Q: What does DFT (r2SCAN) give for Na$_{2}$Li$_{2}$HfS$_{2}$O$_{2}$ [C2/m]?
A: The mean atomic volume is 14.7 Å3/atom.

Q: What does DFT (r2SCAN) give for NbNi$_{4}$Pd$_{2}$Zn [P-4m2]?
A: The mean atomic volume is 12.7 Å3/atom.